Calculated properties

When hexagonal Ga<sub>2</sub>FeTa<sub>6</sub> (P-62m, hexagonal) is calculated with r²SCAN, the formation energy from the elements is -0.20 eV per atom.
We ran r²SCAN on orthorhombic Cu<sub>3</sub>PtY<sub>3</sub> (Imm2, orthorhombic) and found that its formation energy from the elements is -0.50 eV per atom.
We ran r²SCAN on tetragonal Be<sub>2</sub>ReTa<sub>2</sub> (P4/mbm, tetragonal) and found that its formation energy from the elements is -0.45 eV per atom.
When trigonal PuLi<sub>3</sub>As<sub>2</sub> (P-3m1, trigonal) is calculated with r²SCAN, the formation energy from the elements is -1.04 eV per atom.
We ran r²SCAN+rVV10 on LaGeSe3 (P21/c) and found that its formation energy from the elements is -1.34 eV per atom.
We ran r²SCAN+rVV10 on orthorhombic BaH<sub>2</sub>Cl<sub>4</sub> (Fddd, orthorhombic) and found that its formation energy from the elements is -1.60 eV per atom.
When Zr6C5 (C2/c) is calculated with r²SCAN, the formation energy from the elements is -0.97 eV per atom.
When tetragonal Ag<sub>3</sub>PdHf<sub>2</sub> (P4mm, tetragonal) is calculated with r²SCAN, the formation energy from the elements is -0.24 eV per atom.
We ran r²SCAN+rVV10 on monoclinic ZrPu<sub>2</sub>Cs<sub>3</sub>Se<sub>6</sub> (C2/m, monoclinic) and found that its formation energy from the elements is -1.74 eV per atom.
We ran r²SCAN on Cu5ZnGe (Cmmm) and found that its formation energy from the elements is 0.06 eV per atom.
When BaPt2GaGe (I4mm) is calculated with r²SCAN, the formation energy from the elements is -0.81 eV per atom.
When monoclinic UCs<sub>2</sub>S<sub>2</sub>Cl<sub>4</sub> (C2/m, monoclinic) is calculated with r²SCAN+rVV10, the formation energy from the elements is -1.92 eV per atom.
When tetragonal Ag<sub>4</sub>YLa<sub>5</sub> (P4/mmm, tetragonal) is calculated with r²SCAN, the formation energy from the elements is -0.20 eV per atom.
We ran r²SCAN+rVV10 on vacancy-ordered double perovskite PtCs<sub>2</sub>Cl<sub>6</sub> (Fm-3m, cubic) and found that its formation energy from the elements is -1.59 eV per atom.
When YAgGa5 (P4/mmm) is calculated with r²SCAN, the formation energy from the elements is -0.24 eV per atom.
When Ag4SbTe (P4/mmm) is calculated with r²SCAN, the formation energy from the elements is 0.03 eV per atom.
When rhombohedral BiMg<sub>2</sub>S (R-3m, rhombohedral) is calculated with r²SCAN, the formation energy from the elements is -0.87 eV per atom.
We ran r²SCAN on BaIn11Ga (C2/m) and found that its formation energy from the elements is -0.14 eV per atom.
When monoclinic Ag<sub>5</sub>Cu (C2/m, monoclinic) is calculated with r²SCAN, the formation energy from the elements is 0.06 eV per atom.
When orthorhombic Fe<sub>2</sub>ScB<sub>6</sub> (Immm, orthorhombic) is calculated with r²SCAN, the formation energy from the elements is -0.41 eV per atom.
We ran r²SCAN on Ti2PdP2 (P63/mmc) and found that its formation energy from the elements is -0.95 eV per atom.
We ran r²SCAN on monoclinic ZnBa<sub>2</sub>Si<sub>2</sub> (C2/m, monoclinic) and found that its formation energy from the elements is -0.42 eV per atom.
We ran r²SCAN+rVV10 on AgIrBr6 (C2/m) and found that its formation energy from the elements is -0.24 eV per atom.
We ran r²SCAN+rVV10 on orthorhombic ZrRb<sub>2</sub>S<sub>4</sub> (Pbca, orthorhombic) and found that its formation energy from the elements is -1.53 eV per atom.